First-principles data

At the PW91 level, SnSiGe₂ (space group #160) (+0.5% biaxial strain in the (10-10) plane) shows a density of states N(E) averaged over approximately EF ± 0.2 eV of 0.041 states/eV per atom.
According to PBEsol, Pd₂PtNi₅ (space group #123) (on the lattice of Mn2PtNi5) has a density of states N(E) averaged over approximately EF ± 0.2 eV of 1.515 states/eV per atom, a spin polarization near the Fermi level of -67.91 % and a maximum atom-resolved spin moment of 0.734 μB.